DFT results

the reaction 3 Rh(acac)3(g) + 4 SiH4(g) → Rh3Si4(s) + 9 CH3CCH(g) + 9 CH2CO(g) + 7/2 H2(g) + 9 H2O(g) (acac: acetylacetonate) was studied in rev-vdW-DF2 (remark: this method missed its lab check, putting depositions too far uphill), where its reaction energy (electronic) equals 22.47 eV, its thermodynamic driving force as ΔG of reaction at 200 °C, each gas at 1 bar equals 2.14 eV, its thermodynamic driving force as ΔG of reaction at 300 °C, each gas at 1 bar equals -1.75 eV and its thermodynamic driving force as ΔG of reaction at 400 °C, each gas at 1 bar equals -5.61 eV.
the reaction 1/2 [RuF5]2(g) + 5/6 B2H6(g) → Ru(s) + 5/3 BF3(g) + 5/2 H2(g) was studied in optB88-vdW//rev-vdW-DF2 (remark: this method missed its lab check, putting depositions too far uphill), where its reaction energy (electronic) equals -8.50 eV, its thermodynamic driving force as ΔG of reaction at 200 °C, each gas at 1 bar equals -10.45 eV, its thermodynamic driving force as ΔG of reaction at 300 °C, each gas at 1 bar equals -10.80 eV and its thermodynamic driving force as ΔG of reaction at 400 °C, each gas at 1 bar equals -11.15 eV.
the reaction 3 MoH2Cp2(g) + SiH4(g) → Mo3Si(s) + 6 CpH(g) + 2 H2(g) was studied in rev-vdW-DF2 (remark: this method missed its lab check, putting depositions too far uphill), where its reaction energy (electronic) equals -0.81 eV, its thermodynamic driving force as ΔG of reaction at 200 °C, each gas at 1 bar equals -3.71 eV, its thermodynamic driving force as ΔG of reaction at 300 °C, each gas at 1 bar equals -4.34 eV and its thermodynamic driving force as ΔG of reaction at 400 °C, each gas at 1 bar equals -4.96 eV.
Within RPBE//rev-vdW-DF2, the reaction Rh(C2H4)2(acac)(g) + 9 O2(g) → Rh(s) + 9 CO2(g) + 11/2 H2(g) + 2 H2O(g) (acac: acetylacetonate) (remark: this method missed its lab check, putting depositions too far uphill) is found to have a reaction energy (electronic) of -35.60 eV, a thermodynamic driving force as ΔG of reaction at 200 °C, each gas at 1 bar of -39.98 eV, a thermodynamic driving force as ΔG of reaction at 300 °C, each gas at 1 bar of -40.73 eV and a thermodynamic driving force as ΔG of reaction at 400 °C, each gas at 1 bar of -41.49 eV.
Within optB88-vdW//rev-vdW-DF2, the reaction RhCp(CO)2(g) + 2 Al(C2H5)3(g) → RhAl(s) + AlCp(g) + 6 C2H4(g) + 2 CO(g) + 3 H2(g) (remark: this method missed its lab check, putting depositions too far uphill) is found to have a reaction energy (electronic) of 5.23 eV, a thermodynamic driving force as ΔG of reaction at 200 °C, each gas at 1 bar of -1.31 eV, a thermodynamic driving force as ΔG of reaction at 300 °C, each gas at 1 bar of -2.47 eV and a thermodynamic driving force as ΔG of reaction at 400 °C, each gas at 1 bar of -3.61 eV.
Within r2SCAN+rVV10//rev-vdW-DF2, the formation of Ni2Si(s) + 2 SiHCl3(g) + 8 CO(g) + 2 H2(g) from 2 Ni(CO)4(g) + 3 SiH2Cl2(g) (remark: this method missed its lab check, putting depositions too far uphill) is found to have a reaction energy (electronic) of 4.06 eV, a thermodynamic driving force as ΔG of reaction at 200 °C, each gas at 1 bar of -0.68 eV, a thermodynamic driving force as ΔG of reaction at 300 °C, each gas at 1 bar of -1.57 eV and a thermodynamic driving force as ΔG of reaction at 400 °C, each gas at 1 bar of -2.46 eV.
the reaction Ir(CH2CHCH2)(CO)3(g) + AlI3(g) + 1/2 H2(g) → IrAl(s) + CH3CHCH2(g) + 3 CO(g) + 3/2 I2(g) was studied in RPBE//rev-vdW-DF2 (remark: this method missed its lab check, putting depositions too far uphill), where its reaction energy (electronic) equals 2.22 eV, its thermodynamic driving force as ΔG of reaction at 200 °C, each gas at 1 bar equals 0.18 eV, its thermodynamic driving force as ΔG of reaction at 300 °C, each gas at 1 bar equals -0.22 eV and its thermodynamic driving force as ΔG of reaction at 400 °C, each gas at 1 bar equals -0.61 eV.
the reaction 20 CoSi2(s) + Co(iPr-amd)2(g) → Si3N4(s) + 21 CoSi(s) + 16 SiC(s) + 17 H2(g) (iPr-amd: N,N'-diisopropylacetamidinate) was studied in rev-vdW-DF2 (remark: this method missed its lab check, putting depositions too far uphill), where its reaction energy (electronic) equals -10.47 eV, its thermodynamic driving force as ΔG of reaction at 200 °C, each gas at 1 bar equals -21.76 eV, its thermodynamic driving force as ΔG of reaction at 300 °C, each gas at 1 bar equals -23.35 eV and its thermodynamic driving force as ΔG of reaction at 400 °C, each gas at 1 bar equals -24.94 eV.
Within optB88-vdW//rev-vdW-DF2, MoSi2(s) formation via MoBr4(g) + 2 Si2H6(g) → MoSi2(s) + 2 SiBr2(g) + 6 H2(g) (remark: this method missed its lab check, putting depositions too far uphill) is found to have a reaction energy (electronic) of -1.01 eV, a thermodynamic driving force as ΔG of reaction at 200 °C, each gas at 1 bar of -3.86 eV, a thermodynamic driving force as ΔG of reaction at 300 °C, each gas at 1 bar of -4.39 eV and a thermodynamic driving force as ΔG of reaction at 400 °C, each gas at 1 bar of -4.92 eV.
Within r2SCAN+rVV10//rev-vdW-DF2, the reaction 3 Ni(EtCp)2(g) + AlCl3(g) → Ni3Al(s) + 6 cyclo[C(CHCH3)CHCHCHCH](g) + 3/2 H2(g) + 3 HCl(g) (remark: this method missed its lab check, putting depositions too far uphill) is found to have a reaction energy (electronic) of 7.64 eV, a thermodynamic driving force as ΔG of reaction at 200 °C, each gas at 1 bar of 2.25 eV, a thermodynamic driving force as ΔG of reaction at 300 °C, each gas at 1 bar of 1.31 eV and a thermodynamic driving force as ΔG of reaction at 400 °C, each gas at 1 bar of 0.36 eV.
the reaction Ru(tmm)(CO)3(g) + SiH3N(CH3)2(g) → RuSi(s) + CH3NCH2(g) + 4/3 CH3CCH(g) + 3 CO(g) + 7/3 H2(g) (tmm: trimethylenemethane) was studied in RPBE//rev-vdW-DF2 (remark: this method missed its lab check, putting depositions too far uphill), where its reaction energy (electronic) equals 3.95 eV, its thermodynamic driving force as ΔG of reaction at 200 °C, each gas at 1 bar equals -0.44 eV, its thermodynamic driving force as ΔG of reaction at 300 °C, each gas at 1 bar equals -1.24 eV and its thermodynamic driving force as ΔG of reaction at 400 °C, each gas at 1 bar equals -2.04 eV.
Within RPBE//rev-vdW-DF2, the reaction Ti(CH3CH(CH3)O)4(g) + 5 Al(CH3)3(g) → TiAl(s) + 4 Al(CH3CH(CH3)O)(CH3)2(g) + 7/3 CH3CCH(g) + 35/6 H2(g) (remark: this method missed its lab check, putting depositions too far uphill) is found to have a reaction energy (electronic) of 6.67 eV, a thermodynamic driving force as ΔG of reaction at 200 °C, each gas at 1 bar of 2.39 eV, a thermodynamic driving force as ΔG of reaction at 300 °C, each gas at 1 bar of 1.69 eV and a thermodynamic driving force as ΔG of reaction at 400 °C, each gas at 1 bar of 0.98 eV.
Within rev-vdW-DF2, the reaction NbI5(g) + 13/2 SiH3Cl(g) → NbSi2(s) + 5/4 SiI4(g) + 13/4 SiH2Cl2(g) + 13/2 H2(g) (remark: this method missed its lab check, putting depositions too far uphill) is found to have a reaction energy (electronic) of -2.33 eV, a thermodynamic driving force as ΔG of reaction at 200 °C, each gas at 1 bar of -4.03 eV, a thermodynamic driving force as ΔG of reaction at 300 °C, each gas at 1 bar of -4.35 eV and a thermodynamic driving force as ΔG of reaction at 400 °C, each gas at 1 bar of -4.67 eV.
the reaction Co(tmeda)Cl2(g) + 3 SiH3N(CH3)2(g) → CoSi2(s) + tmeda(g) + 3 CH3NCH2(g) + SiCl2(g) + 6 H2(g) (tmeda: tetramethylethylenediamine) was studied in r2SCAN+rVV10//rev-vdW-DF2 (remark: this method missed its lab check, putting depositions too far uphill), where its reaction energy (electronic) equals 4.85 eV, its thermodynamic driving force as ΔG of reaction at 200 °C, each gas at 1 bar equals -0.17 eV, its thermodynamic driving force as ΔG of reaction at 300 °C, each gas at 1 bar equals -1.04 eV and its thermodynamic driving force as ΔG of reaction at 400 °C, each gas at 1 bar equals -1.92 eV.
the reaction Ni(iPr-amd)2(g) + Si2H6(g) → NiSi2(s) + 2 CH3CH(CH3)NC(CH3)NC(CH3)CH3(g) + 4 H2(g) (iPr-amd: N,N'-diisopropylacetamidinate) was studied in rev-vdW-DF2 (remark: this method missed its lab check, putting depositions too far uphill), where its reaction energy (electronic) equals -0.75 eV, its thermodynamic driving force as ΔG of reaction at 200 °C, each gas at 1 bar equals -3.77 eV, its thermodynamic driving force as ΔG of reaction at 300 °C, each gas at 1 bar equals -4.31 eV and its thermodynamic driving force as ΔG of reaction at 400 °C, each gas at 1 bar equals -4.84 eV.
the reaction TaF5(g) + 13/2 SiH3Cl(g) → TaSi2(s) + 5/4 SiF4(g) + 13/4 SiH2Cl2(g) + 13/2 H2(g) was studied in r2SCAN+rVV10//rev-vdW-DF2 (remark: this method missed its lab check, putting depositions too far uphill), where its reaction energy (electronic) equals -3.38 eV, its thermodynamic driving force as ΔG of reaction at 200 °C, each gas at 1 bar equals -4.90 eV, its thermodynamic driving force as ΔG of reaction at 300 °C, each gas at 1 bar equals -5.19 eV and its thermodynamic driving force as ΔG of reaction at 400 °C, each gas at 1 bar equals -5.48 eV.
Within RPBE//rev-vdW-DF2, the reaction [IrCl3]2(g) → 2 Ir(s) + 3 Cl2(g) (remark: this method missed its lab check, putting depositions too far uphill) is found to have a reaction energy (electronic) of 1.78 eV, a thermodynamic driving force as ΔG of reaction at 200 °C, each gas at 1 bar of 0.54 eV, a thermodynamic driving force as ΔG of reaction at 300 °C, each gas at 1 bar of 0.30 eV and a thermodynamic driving force as ΔG of reaction at 400 °C, each gas at 1 bar of 0.06 eV.
the reaction Ni(CH2CHCH2)Cp(g) + 15/4 Al(CH3)3(g) → NiAl(s) + 11/4 Al(CH3)2Cp(g) + 27/4 H2(g) was studied in rev-vdW-DF2 (remark: this method missed its lab check, putting depositions too far uphill), where its reaction energy (electronic) equals 0.72 eV, its thermodynamic driving force as ΔG of reaction at 200 °C, each gas at 1 bar equals -2.14 eV, its thermodynamic driving force as ΔG of reaction at 300 °C, each gas at 1 bar equals -2.53 eV and its thermodynamic driving force as ΔG of reaction at 400 °C, each gas at 1 bar equals -2.94 eV.
the reaction Mo(C6H6)(CO)3(g) → Mo(s) + C6H6(g) + 3 CO(g) was studied in rev-vdW-DF2 (remark: this method missed its lab check, putting depositions too far uphill), where its reaction energy (electronic) equals 2.33 eV, its thermodynamic driving force as ΔG of reaction at 200 °C, each gas at 1 bar equals 0.07 eV, its thermodynamic driving force as ΔG of reaction at 300 °C, each gas at 1 bar equals -0.36 eV and its thermodynamic driving force as ΔG of reaction at 400 °C, each gas at 1 bar equals -0.79 eV.
Within optB88-vdW//rev-vdW-DF2, the reaction 1/3 [CuCl]3(g) → Cu(s) + 1/2 Cl2(g) (remark: this method missed its lab check, putting depositions too far uphill) is found to have a reaction energy (electronic) of 0.66 eV, a thermodynamic driving force as ΔG of reaction at 200 °C, each gas at 1 bar of 0.63 eV, a thermodynamic driving force as ΔG of reaction at 300 °C, each gas at 1 bar of 0.62 eV and a thermodynamic driving force as ΔG of reaction at 400 °C, each gas at 1 bar of 0.61 eV.
Within optB88-vdW//rev-vdW-DF2, the reaction SiH3N(CH3)2(g) → 1/4 Si3N4(s) + 1/4 SiC(s) + H2(g) + 7/4 CH4(g) (remark: not checked against measurements) is found to have a reaction energy (electronic) of -3.00 eV, a thermodynamic driving force as ΔG of reaction at 200 °C, each gas at 1 bar of -3.87 eV, a thermodynamic driving force as ΔG of reaction at 300 °C, each gas at 1 bar of -4.04 eV and a thermodynamic driving force as ΔG of reaction at 400 °C, each gas at 1 bar of -4.19 eV.
Within rev-vdW-DF2, the reaction 2 TiSi(s) + Si2H6(g) → 2 TiSi2(s) + 3 H2(g) (remark: not checked against measurements) is found to have a reaction energy (electronic) of -0.76 eV, a thermodynamic driving force as ΔG of reaction at 200 °C, each gas at 1 bar of -1.79 eV, a thermodynamic driving force as ΔG of reaction at 300 °C, each gas at 1 bar of -1.98 eV and a thermodynamic driving force as ΔG of reaction at 400 °C, each gas at 1 bar of -2.17 eV.
the reaction WBr5(g) + 13/4 SiH2Cl2(g) → WSi2(s) + 5/4 SiBr4(g) + 13/2 HCl(g) was studied in optB88-vdW//rev-vdW-DF2 (remark: this method missed its lab check, putting depositions too far uphill), where its reaction energy (electronic) equals 1.86 eV, its thermodynamic driving force as ΔG of reaction at 200 °C, each gas at 1 bar equals -0.06 eV, its thermodynamic driving force as ΔG of reaction at 300 °C, each gas at 1 bar equals -0.43 eV and its thermodynamic driving force as ΔG of reaction at 400 °C, each gas at 1 bar equals -0.81 eV.
the reaction Al(CH3CH(CH2)CH3)3(g) → 1/4 Al4C3(s) + 9/2 C(s) + 27/4 CH4(g) was studied in RPBE//rev-vdW-DF2 (remark: this method missed its lab check, putting depositions too far uphill), where its reaction energy (electronic) equals -3.07 eV, its thermodynamic driving force as ΔG of reaction at 200 °C, each gas at 1 bar equals -6.94 eV, its thermodynamic driving force as ΔG of reaction at 300 °C, each gas at 1 bar equals -7.64 eV and its thermodynamic driving force as ΔG of reaction at 400 °C, each gas at 1 bar equals -8.34 eV.
Within rev-vdW-DF2, the reaction Co(CO)3(NO)(g) + 3 H2O(g) → Co(s) + 3 CO2(g) + 3 H2(g) + NO(g) (remark: this method missed its lab check, putting depositions too far uphill) is found to have a reaction energy (electronic) of 1.56 eV, a thermodynamic driving force as ΔG of reaction at 200 °C, each gas at 1 bar of -0.41 eV, a thermodynamic driving force as ΔG of reaction at 300 °C, each gas at 1 bar of -0.71 eV and a thermodynamic driving force as ΔG of reaction at 400 °C, each gas at 1 bar of -1.01 eV.
the reaction Cu(acac)2(g) + 2 [AlCl3]2(g) + 4 H2(g) → CuAl2(s) + 2 Al(acac)Cl2(g) + 8 HCl(g) (acac: acetylacetonate) was studied in rev-vdW-DF2 (remark: this method missed its lab check, putting depositions too far uphill), where its reaction energy (electronic) equals 4.37 eV, its thermodynamic driving force as ΔG of reaction at 200 °C, each gas at 1 bar equals 2.24 eV, its thermodynamic driving force as ΔG of reaction at 300 °C, each gas at 1 bar equals 1.80 eV and its thermodynamic driving force as ΔG of reaction at 400 °C, each gas at 1 bar equals 1.37 eV.
Within r2SCAN+rVV10//rev-vdW-DF2, the reaction 4/3 RhAl(s) + Rh(CH2CHCH2)(CO)2(g) → 2/3 Al2O3(s) + 7/3 Rh(s) + 15/4 C(s) + 5/4 CH4(g) (remark: this method missed its lab check, putting depositions too far uphill) is found to have a reaction energy (electronic) of -7.45 eV, a thermodynamic driving force as ΔG of reaction at 200 °C, each gas at 1 bar of -6.85 eV, a thermodynamic driving force as ΔG of reaction at 300 °C, each gas at 1 bar of -6.73 eV and a thermodynamic driving force as ΔG of reaction at 400 °C, each gas at 1 bar of -6.60 eV.
Within RPBE//rev-vdW-DF2, the formation of Ru2Si3(s) + 3 SiI4(g) + 10 CO(g) + 6 H2(g) from 2 Ru(CO)5(g) + 6 SiH2I2(g) (remark: this method missed its lab check, putting depositions too far uphill) is found to have a reaction energy (electronic) of 3.76 eV, a thermodynamic driving force as ΔG of reaction at 200 °C, each gas at 1 bar of -3.12 eV, a thermodynamic driving force as ΔG of reaction at 300 °C, each gas at 1 bar of -4.41 eV and a thermodynamic driving force as ΔG of reaction at 400 °C, each gas at 1 bar of -5.69 eV.
Within optB88-vdW//rev-vdW-DF2, the reaction Ti(CH3)Cl3(g) + 3 Al(CH3)3(g) → Al3Ti(s) + 7/2 C2H6(g) + 3 CH3Cl(g) (remark: this method missed its lab check, putting depositions too far uphill) is found to have a reaction energy (electronic) of 1.06 eV, a thermodynamic driving force as ΔG of reaction at 200 °C, each gas at 1 bar of 1.06 eV, a thermodynamic driving force as ΔG of reaction at 300 °C, each gas at 1 bar of 0.99 eV and a thermodynamic driving force as ΔG of reaction at 400 °C, each gas at 1 bar of 0.94 eV.
Within RPBE//rev-vdW-DF2, the reaction Co(acac)3(g) + Al(CH3)3(g) → CoAl(s) + 4 CH3CCH(g) + 6 CO(g) + 7 H2(g) (acac: acetylacetonate) (remark: this method missed its lab check, putting depositions too far uphill) is found to have a reaction energy (electronic) of 13.81 eV, a thermodynamic driving force as ΔG of reaction at 200 °C, each gas at 1 bar of 1.37 eV, a thermodynamic driving force as ΔG of reaction at 300 °C, each gas at 1 bar of -0.79 eV and a thermodynamic driving force as ΔG of reaction at 400 °C, each gas at 1 bar of -2.95 eV.